First-principles data

MoCl5* dissociation to MoCl4* + Cl* on NH/Mo(110) with 10.7 NH species/nm², surface cell area 1.12 nm² | RPBE//rev-vdW-DF2 (remark: the layer rearranges into a higher form than its reference, and a lower one may exist; an adsorbed state may be short-lived; the barrier may be too high, as the path starts above the reactants' lowest state) | activation barrier from the adsorbed reactant: 1.93 eV
the reaction CH2OH* → CH2* + OH* on Al/Ni-terminated NiAl(110) | r2SCAN+rVV10//rev-vdW-DF2 (remark: the same calculation in rev-vdW-DF2 missed its lab check) | activation barrier from the adsorbed reactant: 0.53 eV
loss of one N atom from adsorbed CH3N to the surface, forming CH3* and N*, on Al-terminated Al3Ti(110) | r2SCAN+rVV10//rev-vdW-DF2 (remark: the same calculation in rev-vdW-DF2 missed its lab check) | activation barrier from the adsorbed reactant: 1.95 eV
SiCl3_ad → SiCl2_ad + Cl_ad on TiSi2(021) (C49 phase, Si termination, axes b > c > a) | optB88-vdW//rev-vdW-DF2 (remark: the same calculation in rev-vdW-DF2 missed its lab check) | activation barrier from the adsorbed reactant: 0.42 eV